Calculated properties

PBEsol+DMFT predicts that Co3B (tricobalt boride) [I-42m] has a largest long-lived d-shell local moment in the paramagnetic state of 0.570 Bohr magnetons, a largest unscreened (instantaneous) d-shell local moment of 1.541 Bohr magnetons and a quasiparticle mass enhancement factor m*/m_b of 1.861.